Calculations on monoclinic Ba2LaNbO6 [C2/m] (-2% uniaxial strain along [100]) with LC-ωPBE yield a lowest optical phonon at the zone centre (negative if imaginary) of 62.98 cm⁻¹. With PET-MAD-S 1.6 (machine-learned potential), we obtain for tetragonal Ge2Ta2VZr [I4mm] a lowest optical phonon at the zone centre (negative if imaginary) of 101.9 cm⁻¹. Calculations on tetragonal As4Ge2HgMg [I-4] (-1.2% uniaxial strain along [001]) with GGA-PBEsol yield a lowest optical phonon at the zone centre (negative if imaginary) of 35.60 cm⁻¹. Calculations on orthorhombic Hg3S2Te2Zn [Pmm2] (+2.4% biaxial strain in the (001) plane) with r²SCAN yield a lowest optical phonon at the zone centre (negative if imaginary) of 16.93 cm⁻¹.